Computed values

orthorhombic Sr2SnS5 (space group P21212, no. 18)
functional: r2SCAN meta-GGA
volume: 24 Å³ per atom

tetragonal Na4PaO5 (space group I4/m, no. 87)
functional: r2SCAN meta-GGA
volume: 13 Å³ per atom

Sr2CePaAs4 (space group P2/m)
functional: r²SCAN+rVV10
volume: 28 Å³ per atom

triclinic GaNpO4(OH)2 (space group P-1, no. 2)
functional: r2SCAN meta-GGA
volume: 11 Å³ per atom